Relaxed structures from a DFT study of Pb on Ge's site at the 30° Shockley partial in Ge (Fd-3m)

They can include metastable forms and reference structures, such as a clean host or a free molecule. Learned potentials proposed many of the starting structures, and made any amorphous part.

The defect in the dipole's cell (Ge575Pb), relaxed in r2SCAN:
576
Lattice="21.4749 -19.7064 0.976 20.3655 19.7064 -0.8394 0 0 16.0607" pbc="T T T"
Ge 12.515 9.414 -0.329
Ge 28.77 10.254 -0.287
Ge 17.224 6.143 -0.16
Ge 26.49 6.968 -0.191
Ge 26.469 9.416 -0.201
Ge 14.853 10.232 -0.211
Ge 14.881 12.702 -0.187
Ge 17.278 3.685 -0.091
Ge 24.241 3.688 -0.077
Ge 24.186 6.142 -0.135
Ge 19.545 6.958 -0.132
Ge 19.525 9.416 -0.148
Ge 21.844 10.235 -0.146
Ge 21.852 12.693 -0.117
Ge 17.22 13.515 -0.124
Ge 24.167 13.515 -0.146
Ge 24.205 15.971 -0.079
Ge 21.939 2.86 -0.049
Ge 17.282 15.977 -0.047
Ge 19.622 16.808 -0.025
Ge 19.744 -0.417 0.09
Ge 15.198 0.402 0.074
Ge 22.042 0.404 0.068
Ge 28.97 0.5 0.089
Ge 19.889 -2.872 0.195
Ge 12.934 -0.432 0.153
Ge 12.97 -2.902 0.286
Ge 26.888 -2.869 0.284
Ge 29.324 -6.965 0.439
Ge 10.747 -6.303 0.456
Ge 10.741 -3.897 0.456
Ge 31.685 -3.668 0.529
Ge 8.41 -7.022 0.58
Ge 31.672 -6.145 0.563
Ge 6.141 -2.895 0.698
Ge 34.044 -2.848 0.883
Ge 6.204 -0.41 0.875
Ge 3.948 0.428 0.972
Ge 41.297 -0.426 1.106
Ge 39.014 0.417 1.164
Ge 4.233 2.886 1.2
Ge 34.25 -0.392 1.334
Ge 6.602 3.685 1.282
Ge 6.647 6.151 1.371
Ge 34.56 3.766 1.485
Ge 34.582 6.206 1.531
Ge 8.997 6.933 1.585
Ge 32.254 2.994 1.708
Ge 29.956 7.01 1.662
Ge 29.943 9.45 1.688
Ge 11.352 10.246 1.658
Ge 9.599 -0.655 1.791
Ge 11.434 2.807 1.754
Ge 13.754 3.666 1.834
Ge 13.713 6.131 1.751
Ge 27.656 6.18 1.815
Ge 16.04 6.956 1.831
Ge 16.029 9.42 1.811
Ge 25.311 10.231 1.816
Ge 25.312 12.68 1.841
Ge 18.456 2.861 1.941
Ge 25.409 2.87 1.934
Ge 20.767 3.68 1.946
Ge 27.694 3.734 1.881
Ge 20.711 6.137 1.885
Ge 23.023 6.957 1.873
Ge 23.001 9.411 1.858
Ge 18.358 10.236 1.856
Ge 18.375 12.697 1.887
Ge 20.701 13.518 1.901
Ge 25.516 0.411 2.047
Ge 20.754 15.976 1.974
Ge 23.076 16.808 1.953
Ge 16.285 -0.422 2.136
Ge 23.227 -0.419 2.079
Ge 30.075 -0.399 2.086
Ge 11.748 0.38 2.133
Ge 18.584 0.407 2.095
Ge 18.766 -16.816 2.185
Ge 21.088 -15.986 2.167
Ge 21.138 -13.527 2.244
Ge 21.065 -3.692 2.214
Ge 16.421 -2.878 2.226
Ge 23.377 -2.873 2.222
Ge 16.524 -12.688 2.299
Ge 23.464 -12.71 2.263
Ge 16.524 -10.238 2.328
Ge 23.479 -10.248 2.297
Ge 18.835 -9.42 2.291
Ge 25.809 -9.436 2.348
Ge 18.811 -6.966 2.28
Ge 25.796 -6.972 2.33
Ge 14.172 -6.166 2.344
Ge 21.124 -6.148 2.272
Ge 14.128 -3.712 2.291
Ge 28.079 -3.689 2.337
Ge 28.125 -6.155 2.416
Ge 9.582 -3.011 2.43
Ge 30.399 -2.834 2.423
Ge 32.233 0.64 2.359
Ge 30.493 -10.289 2.52
Ge 11.895 -9.459 2.451
Ge 11.881 -7.021 2.477
Ge 32.852 -6.982 2.598
Ge 7.254 -6.216 2.607
Ge 7.277 -3.778 2.651
Ge 35.194 -6.173 2.789
Ge 7.579 0.374 2.799
Ge 35.242 -3.704 2.873
Ge 37.61 -2.899 2.946
Ge 2.834 -0.426 2.973
Ge 0.551 0.417 3.031
Ge 37.893 -0.438 3.162
Ge 35.634 0.397 3.255
Ge 7.801 2.821 3.271
Ge 35.697 2.884 3.437
Ge 10.177 6.075 3.629
Ge 33.427 7.011 3.559
Ge 10.172 3.579 3.688
Ge 31.094 3.885 3.681
Ge 31.089 6.293 3.683
Ge 12.514 6.927 3.734
Ge 12.52 9.409 3.693
Ge 28.786 10.24 3.726
Ge 26.495 6.985 3.828
Ge 26.472 9.432 3.817
Ge 14.854 10.235 3.808
Ge 14.876 12.708 3.835
Ge 14.948 2.85 3.886
Ge 28.864 2.895 3.87
Ge 17.269 3.677 3.926
Ge 24.245 3.688 3.938
Ge 17.217 6.137 3.857
Ge 24.194 6.144 3.879
Ge 19.539 6.956 3.883
Ge 19.524 9.415 3.866
Ge 21.843 10.236 3.868
Ge 21.859 12.695 3.895
Ge 17.216 13.516 3.899
Ge 24.177 13.518 3.866
Ge 24.226 15.976 3.93
Ge 28.897 0.422 4.047
Ge 21.943 2.863 3.966
Ge 17.271 15.978 3.978
Ge 19.608 16.808 3.997
Ge 19.782 -0.415 4.097
Ge 26.631 -0.414 4.095
Ge 15.071 0.398 4.122
Ge 22.076 0.408 4.08
Ge 22.222 -16.817 4.166
Ge 17.635 -15.981 4.216
Ge 24.561 -15.987 4.192
Ge 17.592 -3.697 4.235
Ge 19.894 -2.87 4.21
Ge 12.764 -0.458 4.232
Ge 17.67 -13.523 4.287
Ge 24.62 -13.526 4.274
Ge 19.986 -12.702 4.261
Ge 26.96 -12.716 4.343
Ge 19.993 -10.244 4.295
Ge 15.366 -9.423 4.346
Ge 22.312 -9.427 4.301
Ge 15.344 -6.973 4.34
Ge 22.291 -6.968 4.289
Ge 17.65 -6.151 4.288
Ge 24.613 -6.155 4.321
Ge 24.557 -3.696 4.255
Ge 12.971 -2.905 4.308
Ge 26.871 -2.863 4.302
Ge 13.067 -10.264 4.426
Ge 26.986 -10.246 4.37
Ge 29.326 -9.437 4.496
Ge 29.335 -6.953 4.45
Ge 10.699 -6.173 4.481
Ge 10.682 -3.71 4.489
Ge 31.686 -3.606 4.495
Ge 8.405 -7.019 4.596
Ge 31.675 -6.102 4.551
Ge 6.186 -2.925 4.704
Ge 6.403 -0.459 4.82
Ge 34.078 -2.858 4.877
Ge 4.104 0.408 4.934
Ge 32.313 0.638 4.927
Ge 34.453 -0.423 5.242
Ge 41.233 -0.426 5.162
Ge 38.949 0.415 5.23
Ge 4.257 2.877 5.203
Ge 6.618 3.678 5.276
Ge 6.658 6.148 5.374
Ge 34.587 3.778 5.466
Ge 34.592 6.215 5.54
Ge 32.291 2.995 5.586
Ge 9.004 6.936 5.594
Ge 29.948 7.025 5.728
Ge 29.94 9.46 5.73
Ge 11.348 10.266 5.665
Ge 11.403 2.789 5.785
Ge 13.704 6.114 5.772
Ge 27.655 6.167 5.825
Ge 16.034 6.947 5.848
Ge 16.029 9.412 5.824
Ge 25.306 10.237 5.833
Ge 30.273 -0.362 5.948
Ge 13.738 3.645 5.856
Ge 27.698 3.713 5.87
Ge 20.711 6.139 5.897
Ge 23.022 6.959 5.884
Ge 22.998 9.413 5.872
Ge 18.359 10.23 5.871
Ge 18.382 12.691 5.898
Ge 25.304 12.683 5.864
Ge 20.708 13.516 5.912
Ge 18.458 2.862 5.954
Ge 25.408 2.87 5.954
Ge 20.767 3.684 5.959
Ge 20.765 15.975 5.981
Ge 23.089 16.809 5.959
Ge 16.316 -0.424 6.101
Ge 23.217 -0.417 6.118
Ge 18.602 0.408 6.078
Ge 25.507 0.414 6.096
Ge 18.757 -16.817 6.207
Ge 21.081 -15.983 6.188
Ge 21.063 -3.691 6.232
Ge 16.424 -2.879 6.233
Ge 23.373 -2.871 6.241
Ge 21.134 -13.524 6.262
Ge 16.532 -12.682 6.308
Ge 23.461 -12.701 6.281
Ge 16.527 -10.233 6.343
Ge 23.482 -10.24 6.313
Ge 18.838 -9.418 6.308
Ge 18.811 -6.964 6.3
Ge 25.807 -6.959 6.344
Ge 21.123 -6.147 6.29
Ge 14.133 -3.715 6.312
Ge 28.104 -3.661 6.343
Ge 11.573 0.354 6.257
Ge 11.895 -9.462 6.437
Ge 25.813 -9.425 6.365
Ge 11.886 -7.026 6.439
Ge 14.178 -6.168 6.352
Ge 28.14 -6.133 6.425
Ge 30.439 -2.8 6.42
Ge 30.496 -10.284 6.532
Ge 32.839 -6.952 6.603
Ge 7.246 -6.22 6.628
Ge 9.549 -2.999 6.58
Ge 7.254 -3.785 6.7
Ge 35.185 -6.161 6.812
Ge 35.228 -3.691 6.903
Ge 2.907 -0.423 6.927
Ge 7.392 0.412 6.924
Ge 37.59 -2.888 6.97
Ge 0.625 0.418 6.995
Ge 37.759 -0.418 7.224
Ge 9.528 -0.648 7.257
Ge 35.462 0.449 7.334
Ge 7.765 2.845 7.304
Ge 35.662 2.917 7.459
Ge 10.168 6.081 7.647
Ge 33.433 7.016 7.571
Ge 10.154 3.587 7.709
Ge 31.15 3.719 7.667
Ge 31.135 6.177 7.684
Ge 12.508 6.93 7.745
Ge 12.518 9.411 7.696
Ge 28.768 10.259 7.743
Ge 26.485 6.979 7.832
Ge 26.466 9.425 7.826
Ge 14.855 10.232 7.818
Ge 14.883 12.702 7.842
Ge 14.964 2.849 7.9
Ge 28.865 2.904 7.871
Ge 17.277 3.685 7.941
Ge 17.224 6.143 7.872
Ge 24.183 6.144 7.893
Ge 19.545 6.959 7.899
Ge 19.525 9.417 7.884
Ge 21.844 10.236 7.886
Ge 21.852 12.694 7.915
Ge 17.223 13.514 7.905
Ge 24.167 13.518 7.887
Ge 29.078 0.454 7.954
Ge 21.936 2.862 7.979
Ge 24.237 3.69 7.951
Ge 17.286 15.976 7.981
Ge 24.205 15.973 7.953
Ge 19.626 16.808 8.004
Ge 19.734 -0.417 8.118
Ge 26.767 -0.405 8.07
Ge 15.196 0.402 8.107
Ge 22.028 0.406 8.095
Ge 22.239 -16.816 8.172
Ge 17.62 -15.981 8.236
Ge 24.576 -15.988 8.196
Ge 19.887 -2.871 8.227
Ge 12.932 -0.431 8.185
Ge 17.663 -13.522 8.304
Ge 24.628 -13.527 8.281
Ge 19.982 -12.702 8.278
Ge 19.995 -10.242 8.31
Ge 22.316 -9.423 8.317
Ge 22.3 -6.963 8.303
Ge 17.64 -6.149 8.305
Ge 24.623 -6.146 8.334
Ge 17.585 -3.694 8.252
Ge 24.569 -3.685 8.267
Ge 12.969 -2.902 8.316
Ge 26.891 -2.858 8.31
Ge 26.968 -12.722 8.352
Ge 13.051 -10.244 8.442
Ge 26.989 -10.25 8.383
Ge 15.362 -9.427 8.361
Ge 15.334 -6.977 8.357
Ge 29.327 -9.434 8.508
Ge 29.331 -6.949 8.465
Ge 10.747 -6.301 8.486
Ge 10.74 -3.895 8.487
Ge 31.67 -3.592 8.518
Ge 8.409 -7.018 8.61
Ge 31.667 -6.092 8.569
Ge 6.142 -2.895 8.73
Ge 34.046 -2.833 8.908
Ge 6.204 -0.409 8.906
Ge 3.948 0.429 9.003
Ge 41.313 -0.426 9.128
Ge 39.036 0.419 9.18
Ge 4.234 2.887 9.23
Ge 34.292 -0.383 9.35
Ge 6.603 3.686 9.312
Ge 6.648 6.153 9.4
Ge 34.571 3.776 9.511
Ge 34.589 6.214 9.559
Ge 8.998 6.936 9.613
Ge 32.261 3.025 9.713
Ge 29.954 7.022 9.691
Ge 29.942 9.458 9.718
Ge 11.352 10.254 9.672
Ge 9.599 -0.654 9.823
Ge 11.434 2.808 9.786
Ge 13.713 6.132 9.781
Ge 27.657 6.179 9.823
Ge 16.029 9.421 9.841
Ge 25.312 10.231 9.848
Ge 13.754 3.667 9.866
Ge 27.696 3.733 9.873
Ge 20.711 6.138 9.916
Ge 16.04 6.957 9.863
Ge 23.024 6.958 9.903
Ge 23.001 9.412 9.889
Ge 18.358 10.237 9.887
Ge 18.375 12.698 9.918
Ge 25.312 12.68 9.873
Ge 20.701 13.518 9.933
Ge 30.104 -0.379 10.037
Ge 25.528 0.411 10.045
Ge 18.456 2.861 9.972
Ge 25.412 2.87 9.956
Ge 20.767 3.681 9.977
Ge 20.754 15.977 10.006
Ge 23.076 16.808 9.985
Ge 23.235 -0.416 10.088
Ge 18.583 0.407 10.126
Ge 18.772 -16.814 10.212
Ge 21.093 -15.983 10.195
Ge 21.07 -3.689 10.244
Ge 16.284 -0.421 10.168
Ge 11.747 0.381 10.165
Ge 21.141 -13.525 10.273
Ge 16.53 -12.682 10.329
Ge 23.467 -12.706 10.292
Ge 23.483 -10.245 10.327
Ge 18.838 -9.417 10.32
Ge 18.814 -6.963 10.309
Ge 21.127 -6.145 10.301
Ge 14.129 -3.711 10.322
Ge 16.421 -2.877 10.257
Ge 23.382 -2.87 10.252
Ge 32.268 0.665 10.313
Ge 16.527 -10.233 10.358
Ge 25.812 -9.431 10.378
Ge 25.802 -6.966 10.36
Ge 14.173 -6.164 10.374
Ge 28.132 -6.145 10.445
Ge 28.09 -3.677 10.361
Ge 30.494 -10.284 10.546
Ge 11.896 -9.456 10.48
Ge 11.882 -7.019 10.506
Ge 9.582 -3.011 10.462
Ge 30.409 -2.811 10.454
Ge 32.851 -6.971 10.601
Ge 7.254 -6.216 10.639
Ge 7.277 -3.778 10.683
Ge 35.194 -6.167 10.814
Ge 7.578 0.374 10.831
Ge 35.241 -3.698 10.898
Ge 37.614 -2.897 10.972
Ge 2.834 -0.425 11.005
Ge 0.55 0.417 11.063
Ge 37.933 -0.441 11.177
Ge 35.687 0.402 11.263
Ge 7.801 2.822 11.301
Ge 35.706 2.89 11.465
Ge 33.432 7.017 11.587
Ge 10.172 3.581 11.718
Ge 31.096 3.896 11.695
Ge 10.176 6.077 11.658
Ge 31.092 6.301 11.708
Ge 12.517 9.416 11.715
Ge 12.512 6.933 11.761
Ge 26.476 9.423 11.844
Ge 14.852 10.238 11.836
Ge 28.788 10.238 11.759
Ge 28.859 0.48 11.942
Ge 14.949 2.851 11.918
Ge 28.853 2.93 11.869
Ge 17.217 6.138 11.888
Ge 24.198 6.142 11.907
Ge 19.54 6.956 11.915
Ge 26.502 6.973 11.851
Ge 19.524 9.415 11.897
Ge 21.844 10.236 11.9
Ge 14.873 12.711 11.863
Ge 21.859 12.695 11.927
Ge 17.213 13.518 11.929
Ge 24.177 13.516 11.898
Ge 21.948 2.862 11.993
Ge 17.27 3.678 11.958
Ge 24.25 3.686 11.963
Ge 17.268 15.98 12.009
Ge 24.225 15.975 11.962
Ge 19.606 16.808 12.028
Ge 19.792 -0.414 12.123
Ge 26.626 -0.408 12.096
Ge 22.089 0.408 12.1
Ge 22.221 -16.817 12.196
Ge 17.641 -15.976 12.244
Ge 24.561 -15.988 12.223
Ge 19.898 -2.869 12.239
Ge 15.072 0.399 12.155
Ge 17.675 -13.518 12.315
Ge 24.619 -13.527 12.304
Ge 19.99 -12.699 12.291
Ge 19.995 -10.241 12.324
Ge 22.315 -9.425 12.331
Ge 22.294 -6.966 12.318
Ge 17.652 -6.148 12.318
Ge 17.595 -3.695 12.265
Ge 24.568 -3.692 12.286
Ge 12.971 -2.904 12.339
Ge 26.887 -2.858 12.329
Ge 12.765 -0.457 12.263
Ge 26.959 -12.718 12.372
Ge 26.985 -10.249 12.4
Ge 15.369 -9.418 12.376
Ge 15.347 -6.97 12.37
Ge 24.616 -6.153 12.35
Ge 13.069 -10.26 12.455
Ge 29.326 -9.438 12.524
Ge 29.336 -6.955 12.479
Ge 10.7 -6.173 12.512
Ge 10.683 -3.711 12.52
Ge 31.697 -3.636 12.518
Ge 8.406 -7.021 12.628
Ge 31.686 -6.123 12.566
Ge 6.185 -2.925 12.736
Ge 32.468 0.716 12.828
Ge 34.081 -2.854 12.906
Ge 6.401 -0.459 12.852
Ge 4.1 0.407 12.968
Ge 34.527 -0.425 13.247
Ge 41.231 -0.426 13.197
Ge 4.255 2.876 13.234
Ge 38.945 0.414 13.266
Ge 6.616 3.677 13.307
Ge 6.657 6.147 13.404
Ge 34.606 3.805 13.495
Ge 32.315 3.026 13.596
Ge 34.604 6.235 13.57
Ge 9.002 6.934 13.624
Ge 11.348 10.261 13.694
Ge 11.403 2.79 13.815
Ge 13.702 6.12 13.801
Ge 29.952 7.016 13.76
Ge 29.943 9.453 13.762
Ge 13.737 3.649 13.886
Ge 27.699 3.707 13.899
Ge 20.714 6.137 13.928
Ge 27.658 6.161 13.857
Ge 16.033 6.948 13.878
Ge 23.027 6.955 13.914
Ge 16.027 9.414 13.854
Ge 23 9.409 13.902
Ge 18.357 10.23 13.901
Ge 25.31 10.228 13.863
Ge 18.379 12.692 13.929
Ge 25.306 12.676 13.894
Ge 20.705 13.516 13.943
Pb 30.337 -0.365 14.028
Ge 18.462 2.862 13.984
Ge 25.408 2.871 13.983
Ge 20.772 3.681 13.989
Ge 20.761 15.975 14.012
Ge 23.086 16.809 13.99
Ge 16.323 -0.423 14.132
Ge 23.226 -0.417 14.143
Ge 18.612 0.408 14.107
Ge 25.516 0.415 14.115
Ge 18.753 -16.817 14.238
Ge 21.078 -15.986 14.219
Ge 21.131 -13.528 14.293
Ge 16.543 -12.67 14.338
Ge 23.457 -12.708 14.311
Ge 23.475 -10.249 14.343
Ge 18.843 -9.412 14.338
Ge 18.814 -6.96 14.33
Ge 21.126 -6.145 14.32
Ge 14.135 -3.715 14.343
Ge 21.067 -3.689 14.261
Ge 16.427 -2.878 14.263
Ge 23.378 -2.871 14.269
Ge 11.574 0.355 14.287
Ge 16.533 -10.225 14.373
Ge 25.805 -9.441 14.395
Ge 25.793 -6.98 14.374
Ge 14.179 -6.168 14.383
Ge 28.091 -3.702 14.382
Ge 11.897 -9.464 14.468
Ge 11.886 -7.028 14.47
Ge 28.122 -6.166 14.457
Ge 30.462 -2.995 14.504
Ge 30.494 -10.286 14.561
Ge 32.839 -6.961 14.633
Ge 9.549 -3.001 14.611
Ge 7.247 -6.223 14.66
Ge 7.254 -3.787 14.731
Ge 35.182 -6.163 14.843
Ge 35.226 -3.692 14.933
Ge 37.586 -2.887 15.003
Ge 2.901 -0.424 14.961
Ge 0.616 0.417 15.033
Ge 7.392 0.412 14.954
Ge 9.529 -0.649 15.286
Ge 37.747 -0.417 15.264
Ge 7.764 2.844 15.335
Ge 35.446 0.45 15.378
Ge 35.655 2.919 15.492
Ge 33.431 7.012 15.603
Ge 10.153 3.587 15.74
Ge 31.155 3.686 15.705
Ge 10.167 6.081 15.678
Ge 31.139 6.155 15.716
Ge 12.506 6.932 15.777
Ge 14.964 2.85 15.929
Ge 28.846 2.932 15.931
Ge 26.712 -0.414 16.127
Ge 22.235 -16.818 16.204
Ge 24.573 -15.991 16.227
Ge 17.616 -15.983 16.268
Ge 17.662 -13.523 16.335
Ge 24.624 -13.531 16.312
Ge 19.98 -12.704 16.31
Ge 19.993 -10.245 16.341
Ge 22.313 -9.427 16.348
Ge 22.296 -6.967 16.334
Ge 17.64 -6.149 16.336
Ge 17.586 -3.694 16.282
Ge 24.565 -3.692 16.297
Ge 26.965 -12.729 16.383
Ge 26.984 -10.258 16.414
Ge 15.361 -9.428 16.392
Ge 15.334 -6.978 16.388
Ge 24.619 -6.153 16.364
Ge 13.05 -10.247 16.473
Ge 29.322 -9.447 16.541
